Calculated properties

compound & symmetry & functional & calculated band gap Eg [eV] \\
\hline
CO2 & Pnma & r2SCAN+D3(BJ) & 7.26 \\